- NH2NH adsorbed on Ru(0001) precovered with 1.9 (EtCp) per nm², 1.59 nm² cell: rev-vdW-DF2 net Bader charge on the adsorbate -0.32 e, work function change on adsorption -0.30 eV, highest harmonic wavenumber of the adsorbate 3345 cm-1
- WC (tungsten carbide) (space group No. 187), vacancy-assisted Si migration, on C's site, paired with a vacancy of C: DFT-r2SCAN (remark: not checked against measurements) solute-vacancy binding energy (positive if they attract) 0.21 eV
- reaction Ti(N(CH3)2)4* + H* → Ti(N(CH3)2)3* + HN(CH3)2* on Si-terminated TiSi(210) (axes b < c < a): RPBE//rev-vdW-DF2 (remark: this method puts whole depositions too far uphill) reaction energy (each species adsorbed separately) -1.39 eV
- Pt-Sn compound Pt2Sn3 (space group No. 194), r2SCAN structure: LAK + Boltzmann transport with a constant relaxation time (remark: the same calculation in r2SCAN missed its lab check on Hall coefficients for a constant mean free path; so anisotropic that a polycrystal's value can lie far from the mean) ordinary weak-field Hall coefficient at 295 K (negative if electron-like) (field along a) 2.94 ×10⁻¹⁰ m³/C, ordinary weak-field Hall coefficient at 295 K (negative if electron-like) (field along c) 1.92 ×10⁻¹⁰ m³/C, ordinary weak-field Hall coefficient at 295 K (negative if electron-like) (averaged over directions) 2.60 ×10⁻¹⁰ m³/C
- CdTe (cadmium telluride) (space group No. 216), shifted antiphase boundary on (110), after sliding sideways from the ideal structure: LDA on r2SCAN geometries (remark: not checked against measurements) fault energy 309 mJ/m²
- amorphous SiO2 with 4.1 OH per nm², reaction O-H* + MoO2Cl2 → O-MoO2Cl* + HCl at a full inhibitor layer of (dimethylamino)trimethylsilane (bound by SiMe3(NMe2) + H* → SiC3H9* + C2H7N; 2.8 per nm²), less one molecule per cell,, 1.45 nm² cell, gas at 10 Pa: transition-state theory on rev-vdW-DF2//r2SCAN+rVV10 (remark: not checked against measurements; one patch of a glass that a learned potential made; the slab has a lower form; with estimated vibrations) Arrhenius activation energy of the reaction from the adsorbed state (400 °C) 0.75 eV, log10 of the rate constant of the reaction from the adsorbed state in s⁻¹ (400 °C) 7.6, log10 of the reverse rate constant in s⁻¹ (400 °C) 9.5, Arrhenius activation energy of desorption of the gaseous product (400 °C) 0.26 eV, log10 of the rate constant of desorption of the gaseous product in s⁻¹ (400 °C) 13.0, log10 of the reaction probability per collision (400 °C) -7.0
- polar orthorhombic (Pca21) Hf0.5Zr0.5O2 with Sm on 12.5% of the cation sites and compensating vacancies on 3.12% of the O sites, stress-free, one quasi-random Hf14Zr14Sm4O62 cell, single domain, axis 1 the long one and 3 along the polarization as counted from fluorite: DFT-PBEsol (remark: not checked against measurements; the polar phase is strongly distorted) piezoelectric constant d31 1.6 pm/V, piezoelectric constant d32 -1.9 pm/V, piezoelectric constant d15 4.9 pm/V, piezoelectric constant d24 13.8 pm/V
- the gas-phase dissociative electron attachment e⁻ + HfCp2H2 → HfCp2H⁻ + H: ωB97M-V//ωB97X-D3(BJ) (remark: not checked against measurements; a ground state's spin is unsure) thermochemical threshold energy at 0 K 3.06 eV
- Ge(001)-(2×1):Cl, neutral B atom on Ge's site, 1.28 nm² cell: rev-vdW-DF2//r2SCAN+rVV10 (remark: r2SCAN+rVV10 missed its lab check) segregation energy from the ninth atomic layer to the top atomic layer (negative if favourable) -0.08 eV, segregation energy from the ninth atomic layer to the second atomic layer (negative if favourable) -0.03 eV, segregation energy from the ninth atomic layer to the third atomic layer (between the dimer rows) (negative if favourable) 0.20 eV, segregation energy from the ninth atomic layer to the third atomic layer (under a dimer row) (negative if favourable) -0.01 eV, segregation energy from the ninth atomic layer to the fourth atomic layer (between the dimer rows) (negative if favourable) 0.16 eV, segregation energy from the ninth atomic layer to the fourth atomic layer (under a dimer row) (negative if favourable) -0.10 eV
- gas-phase dissociative ionization e⁻ + PhNMe2 → C8H10N (SMILES [CH2]N(C)c1ccccc1) + H⁺ + 2 e⁻, parent molecule: N,N-dimethylaniline: ωB97M-V//ωB97X-D3(BJ) thermochemical threshold energy at 0 K 17.26 eV
- OH-terminated anatase TiO2(001) (4.7 terminal OH nm⁻²), C atom (in C2H5S; bonded to 2 H, C and S) of the adsorbed product of the step OH* + EtSH → SEt* + H2O, coverage 0.78 per nm²: r2SCAN ΔSCF on r2SCAN+rVV10 geometries (remark: not checked against measurements; the real surface's full reconstruction is left out; the product may have lower forms) core-level C 1s binding-energy shift (relative to C bonded to 2 H, C and S in gaseous EtSH) -1.17 eV, initial-state part of the C 1s shift (relative to C bonded to 2 H, C and S in gaseous EtSH) 0.42 eV, final-state (screening) part of the C 1s shift (relative to C bonded to 2 H, C and S in gaseous EtSH) -1.59 eV
- AlHI2_ads → AlHI_ads + I_ads on aluminum-terminated Al3Ta(110): r2SCAN+rVV10//rev-vdW-DF2 (remark: the same calculation in rev-vdW-DF2 missed its lab check) activation barrier from the adsorbed reactant 0.60 eV, energy of the transition state relative to the gas-phase reactant -2.13 eV
- amorphous oxide with a metal composition of In:Ga:Zn = 5:1:6, O atom (neighbours Zn at 1.96 Å (which has 4 O), Ga at 1.99 Å (3 O), Zn at 2.00 Å (4 O), Zn at 2.09 Å (4 O); 3.05 Å from the defect) at an O vacancy (charge 0; the missing O was bonded to 1 In, 1 Ga and 1 Zn; nearest metals Ga at 1.5 Å, Zn at 1.7 Å, In at 2.4 Å, Zn at 3.2 Å and In at 3.7 Å), 1 eV broadening, energy scale calibrated to ZnO's measured peak: LAK with a full core hole on r2SCAN geometries (remark: such values missed their lab check; a learned potential made the glass) onset of the O K-edge absorption (where the cross-section reaches 0.25 Mb) 532.11 eV, centroid of the O K-edge absorption (over 528 to 548 eV) 538.41 eV, peak energy of the O K-edge absorption (the only peak) 536.3 eV
- wurtzite Al0.67Sc0.33N containing 8.33 at.% gallium relative to total cations, (0001) film at -2% biaxial strain, one quasi-random Al28Sc16Ga4N48 cell: DFT-PBEsol (remark: not checked against measurements) lattice constant a 3.206 Å, lattice constant c 5.132 Å
- amorphous MoO3 surface bearing 4.1 OH groups per square nanometer, a model of the native oxide on Mo metal, reaction HfCp2Me2 → Hf(C5H5)2Me* + Me* (HfCp2Me2 = bis(cyclopentadienyl)dimethylhafnium), 1.46 nm² cell: rev-vdW-DF2//r2SCAN+rVV10 (remark: r2SCAN+rVV10 missed its lab check on barriers; from a constrained structure, not a true saddle; one patch of a glass that a learned potential made) activation barrier (from the adsorbed state) 0.78 eV, transition-state energy (relative to the separated reactants) 0.01 eV
- dissociation of adsorbed RhH into adsorbed Rh and adsorbed H on Si-terminated RhSi(011) with the MnP structure (b < a < c setting): rev-vdW-DF2 (remark: this method missed its lab check) activation barrier from the adsorbed reactant 0.64 eV
- amorphous In-Ga-Zn oxide (In:Ga:Zn = 3:1:2), Ga atom (bonded to 4 O at 1.82 to 1.87 Å) (the higher in coupling of 2 such), defect-free, quenched sample 5: DFT-r2SCAN (remark: such values missed their lab check; a learned potential made the glass) quadrupole coupling C_Q of ⁷¹Ga 12.1 MHz, field-gradient asymmetry η 0.87
- diamond cubic Si (space group No. 227), As at an interstitial site (As_i), charge 0, spin 1/2, about Cs symmetry, nucleus: Si with 1 As at 2.27 Å and 3 Si at 2.28 to 2.37 Å, 2.27 Å from the atom with the most spin: PBEsol on HSE06 geometries (remark: the isotropic part lacks core polarization) isotropic ²⁹Si hyperfine coupling a -2.56 MHz, axial ²⁹Si hyperfine coupling b (A∥ = a + 2b) -8.86 MHz
- gaseous MoCl3(NCMe)⁻, quintet, anion of: (acetonitrile)trichloromolybdenum: ωB97X-D3(BJ) largest Cl-Mo-N angle 180 degrees
- monoclinic HfO2 (space group P21/c), As on O's site, on the O site with 4 Hf neighbours at a mean 2.20 Å, net spin 0 μB at charge +3 and 1 μB at charge +2, in a metastable form at charge +2: r2SCAN + one-dimensional multiphonon theory with HSE06 coupling (remark: it has rearranged away from the named sites; one charge is never the lowest (negative U); the host also self-traps holes; the repulsion is overstated; such values missed their lab check badly, and real capture can be far faster) direct multiphonon capture cross-section at 300 K (hole capture at charge +2) 4e-24 cm²
- the reaction MoO(Cp)* → MoO* + (Cp)* on Mo(110): harmonic transition-state theory on r2SCAN+rVV10//rev-vdW-DF2 (remark: the same calculation in rev-vdW-DF2 missed its lab check on barriers) log10 of the forward rate constant in s⁻¹ (200 °C) 3.1, log10 of the forward rate constant in s⁻¹ (300 °C) 4.9, log10 of the forward rate constant in s⁻¹ (400 °C) 6.1, log10 of the backward rate constant in s⁻¹ (300 °C, per site at unit coverages) 7.7
- aqueous cleavage of the Si-Si bond of Si(OSiH3)2(SiH3)-SiH3 (a cluster model of silicon under its native oxide) by water, 3 further explicit waters, in pure water, direct path with no adduct: PBE0-D3(BJ)/SMD//B3LYP-D4 (remark: this method missed its lab check) Gibbs energy of the reactant complex relative to the separated reactants (25 °C) 25.5 kJ/mol, Gibbs energy of the first transition state relative to the separated reactants (Si-O forms, Si-Si breaks and H transfer, 25 °C) 89.9 kJ/mol, Gibbs energy of the intermediate relative to the separated reactants (with the bond broken and a new group on the center, 25 °C) 69.3 kJ/mol, Gibbs energy of the second transition state relative to the separated reactants (3 H transfers, 25 °C) 68.4 kJ/mol, Gibbs energy of the product complex relative to the separated reactants (25 °C) -80.3 kJ/mol
- a 5-layer stack of WS2 in AbA BcB CaC AcA CbC stacking, sites lettered from the bottom, anions in capitals: HSE06 on r2SCAN+rVV10 geometries (remark: not checked against measurements) calculated band gap 1.6 eV
- gas-phase dissociative ionization e⁻ + iPrCpH → C5H5 (SMILES [C]1=CC=CC1) + iPr⁺ + 2 e⁻, parent molecule: 1-isopropylcyclopentadiene: ωB97M-V//ωB97X-D3(BJ) thermochemical threshold energy at 0 K 11.71 eV
- wurtzite AlN with Mg on 12.5% of the cation sites and Hf on 12.5% of the cation sites, with the dopants filling adjacent basal planes in turn, stress-free, Al36Mg6Hf6N48 cell, single domain: r2SCAN+rVV10 clamped-ion piezoelectric constant e33 -0.54 C/m², internal-strain part of the piezoelectric constant e33 1.85 C/m², clamped-ion elastic constant C33 420 GPa
- alpha-WB (space group No. 141), r2SCAN structure: r2SCAN + spin-orbit coupling + Boltzmann transport with a constant relaxation time (remark: the same calculation in r2SCAN missed its lab check on Hall coefficients for a constant mean free path) ordinary weak-field Hall coefficient at 295 K (negative if electron-like) (field along a) -1.44 ×10⁻¹⁰ m³/C, ordinary weak-field Hall coefficient at 295 K (negative if electron-like) (field along c) -0.438 ×10⁻¹⁰ m³/C, ordinary weak-field Hall coefficient at 295 K (negative if electron-like) (averaged over directions) -1.10 ×10⁻¹⁰ m³/C
- Ga2O3 in the amorphous state, Ga atom (neighbours O at 1.84, 1.89, 1.91, 1.91 and 2.30 Å; nearest metal Ga at 2.79 Å; 4.67 Å from the defect) at an O vacancy holding one H (charge 0; as H on metal; the missing O was bonded to 3 Ga; nearest metals Ga at 1.7 Å, Ga at 2.0 Å, Ga at 2.2 Å, Ga at 3.0 Å and Ga at 3.4 Å): LAK on r2SCAN geometries (remark: not checked against measurements; a learned potential made the glass; the isotropic part lacks core polarization; this form is never the stable one in HSE06) isotropic ⁶⁹Ga hyperfine coupling 90.0 MHz, principal ⁶⁹Ga hyperfine value (smallest in size) 86.0 MHz, principal ⁶⁹Ga hyperfine value (middle in size) 86.0 MHz, principal ⁶⁹Ga hyperfine value (largest in size) 96.0 MHz
- Re3B (rhenium boride) (space group No. 63), r2SCAN structure, axes a < c < b: HSE06 + Boltzmann transport with a constant mean free path (remark: the same calculation in r2SCAN missed its lab check; so anisotropic that a polycrystal's value can lie far from the mean) apparent carrier density from the size of the mean Hall coefficient at 295 K 4.87 ×10²² cm⁻³, Hall mobility at 295 K per nm of mean free path 1.36 cm²/(V s)
- formerly bare TiN(100) after exchanging 1.4 N per nm² for O at 2 O per N, 0.71 nm² cell: r2SCAN+rVV10 (remark: a rebuilt layer, which a real surface needn't reach) work function 4.08 eV, change in work function from the unmodified surface 1.28 eV
- amorphous InGaZnO4, In atom (bonded to 5 O at 2.05 to 2.18 Å), defect-free, quenched sample 1: r2SCAN with semicore states (remark: such values missed their lab check, which had only other elements; a learned potential made the glass) quadrupole coupling C_Q of ¹¹⁵In 260 MHz
- TiSi2 (titanium silicide) (space group No. 70), (010) surface plane, outer planes as cut: Ti/Si/Si/Ti at depths of 0.0/0.7/1.4/2.1 Å, axes: 4.8 × 8.3 × 8.5 Å: optB88-vdW//rev-vdW-DF2 (remark: not checked against measurements) work function 3.5 eV [lab value: TiSi2 (Fddd): work function 3.95 eV]
- SiC (space group F-43m), perfect screw dislocation, Burgers vector 1/2⟨110⟩, line along ⟨110⟩, lowest core structure found, dipole array with cores 15 Å apart: HSE06 on r2SCAN geometries (remark: this method missed its lab check) highest filled level above the bulk valence band (with a bulk gap of 2.23 eV) 0.44 eV, lowest empty level above the bulk valence band (with a bulk gap of 2.23 eV) 2.32 eV